Calculated properties

According to transition-state theory on optB88-vdW//r²SCAN+rVV10, the reaction C4H10N* + H2 → BuNH2 + H* at a full inhibitor layer of butylamine (bound by BuNH2 → C4H10N* + ½ H2; 2.5 per nm²) on bare Ru(0001) (1.57 nm² cell, gas at 10 Pa) (remark: r2SCAN+rVV10 missed its lab check on layers' densities and losses) has a −kB d ln k_des/d(1/T) of the gaseous product at 250 °C of 1.36 eV and a log10 k_des (k_des in s⁻¹) for the gaseous product at 250 °C of 5.1.
At the ωB97M-V//r²SCAN+rVV10 level, the reaction HfCl4 → HfCl3* + Cl* at a full inhibitor layer of 1-hexyne (bound by BuCCH + OH* → C6H9* + H2O; 5.0 per nm²), less one molecule per cell, on amorphous HfO2 with 6.7 OH/nm² (lateral cell area: 1.19 nm²) (remark: not checked against measurements; one patch of a glass that a learned potential made; the top may be a constrained point on the way into the layer) shows a saddle-point energy relative to the isolated reactants of -0.33 eV and a TS energy on the inhibited surface relative to that on the uninhibited surface, each at its best site of 2.22 eV.
At the transition-state theory on rev-vdW-DF2//r²SCAN+rVV10 level, the reaction MoF6 → MoF5* + F* on bare Si-Co-Si-terminated CoSi2(111) surface (10 Pa gas pressure, 1.10 nm² cell) (remark: this method missed its lab check on sticking probabilities; a higher saddle may lie on the way; a lower path may exist; a structure isn't fully relaxed; includes a rearrangement of the surface; other bonds change too; the adsorbed molecule has a nearly broken bond; the saddle covers only part of the step; the saddle may be that of another motion) shows an Arrhenius activation energy of the reaction from the adsorbed state at 250 °C of 0.15 eV, a log10 k_fwd (k_fwd in s⁻¹, adsorbed reactant) at 250 °C of 11.5 and a log10(r_fwd / s⁻¹) per site at 250 °C, reverse reaction neglected of 4.2.
At the r²SCAN+rVV10 level, HfCl4 adsorbed on a full inhibitor layer of acetone (bound by acetone → C3H5O* + ½ H2; 4.7 per nm²), less one molecule per cell, on W(110) (clean surface) (lateral cell area: 1.48 nm²) (remark: not checked against measurements) shows an adsorption energy of the intact molecule, negative when bound of -0.68 eV.
According to transition-state theory on r²SCAN+rVV10, the reaction [C5H8N]* + Ru(tmm)(CO)3 → [C5H8N]Ru(tmm)(CO)2* + CO (Ru(tmm)(CO)3 = tricarbonyl(trimethylenemethane)ruthenium) at a full inhibitor layer of pentanenitrile (bound by BuCN → C5H8N* + ½ H2; 2.8 per nm²), less one molecule per cell, on clean (100)-oriented TiN surface (10 Pa gas pressure, 1.78 nm² cell) (remark: not checked against measurements; a higher saddle may lie on the way; an unconfirmed saddle; with estimated vibrations) has a log10(net TOF / s⁻¹) at 150 °C, without competing reactions of -16.2, a log10(net TOF / s⁻¹) at 250 °C, without competing reactions of -12.6 and a log10(net TOF / s⁻¹) at 350 °C, without competing reactions of -11.0.
According to transition-state theory on optB88-vdW//r²SCAN+rVV10, the reaction C2H2N3* + H2O → triazole + OH* at a full inhibitor layer of 1,2,4-triazole (bound by triazole → C2H2N3* + ½ H2; 5.4 per nm²) on bare Cu(111) (1.48 nm² cell, gas at 10 Pa) (remark: r2SCAN+rVV10 missed its lab check on layers' densities and losses; an upper limit; from a constrained structure, not a true saddle; with estimated vibrations) has a log10 of the reaction probability per surface collision at 250 °C of -3.3.
According to transition-state theory on rev-vdW-DF2//r²SCAN+rVV10, the reaction Cl* + HfCp(NMe2)3 → NMe2* + Hf(C5H5)Cl(NMe2)2 (HfCp(NMe2)3 = (cyclopentadienyl)tris(dimethylamido)hafnium) on silicon (100) surface, 2×1 dimer reconstruction, with one chlorine atom on each dimer atom (10 Pa gas pressure, 1.18 nm² cell) (remark: this method missed its lab check on sticking probabilities; a lower path may exist) has a log10 of the backward rate constant (s⁻¹) at 250 °C of -6.8 and a log10 of the reaction probability per surface collision at 250 °C of -15.8.
According to optB88-vdW//r²SCAN+rVV10, the reaction Ru(dmpd)* + H2 → RuH* + Hdmpd on amorphous WO3 with 4.1 OH per nm² (a model of tungsten's native oxide), carrying the product of O-H* + Ru(dmpd)2 → O-Ru(dmpd)* + Hdmpd (lateral cell area: 1.46 nm²) (remark: not checked against measurements; a structure isn't fully relaxed; one patch of a glass that a learned potential made; the precursor's own reaction is doubtful) has a reaction energy from the separated reactants to the separated products of 3.39 eV and a desorption energy E_des of the gas-phase product of 3.63 eV.
According to r²SCAN+rVV10, the reaction C6H11O* + H2 → C6H12O + H* at a full inhibitor layer of 3-hexyne (bound by hexyne + H* → C6H11*; 2.8 per nm²) on w-CoO(0001) with a bridging OH density of 5.7 × 10¹⁴ cm⁻² (Co native oxide model) (lateral cell area: 1.40 nm²) has a zero-point energy difference between the transition state and the separated reactants of 0.10 eV.
According to transition-state theory on r²SCAN+rVV10, the reaction O-[C6H15Si]* + HfCl4 → O-HfCl3* + [C6H15Si]Cl at a full inhibitor layer of (tert-butyl)(dimethylamino)dimethylsilane (bound by SiMe2(tBu)(NMe2) + H* → SiC6H15* + C2H7N; 2.1 per nm²), less one molecule per cell, on amorphous SiO2 with 4.1 OH/nm² (10 Pa gas pressure, 1.45 nm² cell) (remark: not checked against measurements; one patch of a glass that a learned potential made; the slab has a lower form; with estimated vibrations) has a log10(net TOF / s⁻¹) at 150 °C, without competing reactions of -14.7, a log10(net TOF / s⁻¹) at 250 °C, without competing reactions of -11.9 and a log10(net TOF / s⁻¹) at 350 °C, without competing reactions of -10.2.
According to transition-state theory on optB88-vdW//r²SCAN+rVV10, the reaction MoOCl4 → MoOCl3* + Cl* on bare cubic TaN(100), distorted (10 Pa gas pressure, 1.54 nm² cell) (remark: r2SCAN+rVV10 missed its lab check on sticking probabilities; a structure isn't fully relaxed; its electronic state is in doubt; other bonds change too; the ideal slab's distortion is peculiar to this cell) has a log10 of the backward rate constant (s⁻¹) at 250 °C of 4.4 and a log10 of the reaction probability per surface collision at 250 °C of 0.0.
According to r²SCAN+rVV10, the reaction CoCp(CO)2 → C7H4CoO2* + H* (by C-H scission; CoCp(CO)2 = dicarbonyl(cyclopentadienyl)cobalt) on Mo(110) (clean surface) (lateral cell area: 1.12 nm²) (remark: this method missed its lab check on barriers) has a saddle-point energy relative to the isolated reactants of -4.05 eV.
At the ωB97M-V//r²SCAN+rVV10 level, the reaction C5H7O2* + H2O → Hacac + OH* at a full inhibitor layer of acetylacetone (enol) (bound by Hacac + OH* → C5H7O2* + H2O; 3.6 per nm²) on amorphous Al2O3 with 7.2 OH/nm² (lateral cell area: 1.11 nm²) (remark: r2SCAN+rVV10 missed its lab check on layers' densities and losses; one patch of a glass that a learned potential made; the gaseous product is hardly bound there; the slab has a lower form) shows an E(adsorbed products) − E(separated reactants) of 0.35 eV.